Computed values

| compound | case | theory | remark | √(C33^D/ρ) [km s⁻¹] |
|---|---|---|---|---|
| wurtzite BeO with 41.7% Mg on the cation sublattice | stress-free, one quasi-random Be28Mg20O48 cell | r2SCAN meta-GGA | not checked against measurements | 9.45 |